First-principles data

* CuTa3O8 (P21/c): r2SCAN shear modulus 63 GPa, Young's modulus 164 GPa
* GaV4N3 (P-6m2): LDA shear modulus 215 GPa, Young's modulus 518 GPa
* KSi3As3 (Pmn21): r2SCAN+rVV10 shear modulus 16 GPa, Young's modulus 42 GPa
* ordered Na0.5Li0.5Ga3SnP4 (P3m1): r2SCAN+rVV10 shear modulus 33 GPa, Young's modulus 83 GPa
* Ag2SiS3 (Cmc21): r2SCAN shear modulus 15 GPa, Young's modulus 41 GPa
* Ta2Nb2C3S2 (P-3m1): r2SCAN+D4 shear modulus 67 GPa, Young's modulus 167 GPa
* RuAs (Pnma): r2SCAN shear modulus 85 GPa, Young's modulus 222 GPa
* Li13Ni6Ge5O21F3 (Cm): r2SCAN shear modulus 80 GPa, Young's modulus 199 GPa